YPu4O10 in I4/m by DFT-r2SCAN → magnetic polarization J 0.91 T, spin polarisation at the Fermi level 100 %
Rb3Tl3CoBr8 in R-3m by r2SCAN+U+rVV10 → magnetic polarization J 0.061 T
Co2PdPt6 in C2/m by DFT-r2SCAN → magnetic polarization J 0.58 T, spin polarisation at the Fermi level -41 %
MnRh6In5 in Cmmm by DFT-r2SCAN → magnetic polarization J 0.29 T, spin polarisation at the Fermi level 15 %
Sr11Ir4O24 in I41/a by DFT-r2SCAN → magnetic polarization J 0.091 T, spin polarisation at the Fermi level 59 %
La2CeP3 in P-3m1 by r2SCAN+rVV10 → magnetic polarization J 0.058 T, spin polarisation at the Fermi level 81 %
SrAgVTe3 in P21/m by r2SCAN+rVV10 → magnetic polarization J 0.14 T, spin polarisation at the Fermi level 88 %
MnFeGa in I4mm by DFT-r2SCAN → magnetic polarization J 1.75 T, spin polarisation at the Fermi level -62 %
TiVNi6 in P-6m2 by DFT-r2SCAN → magnetic polarization J 0.12 T, spin polarisation at the Fermi level 22 %
FrAmSe4 in P4/nbm by r2SCAN+rVV10 → magnetic polarization J 0.39 T, spin polarisation at the Fermi level 84 %
FeCoSi2 in P21 by DFT-r2SCAN → magnetic polarization J 0.28 T, spin polarisation at the Fermi level -43 %
Ba2Se in P-3m1 by r2SCAN+rVV10 → magnetic polarization J 0.008 T, spin polarisation at the Fermi level 28 %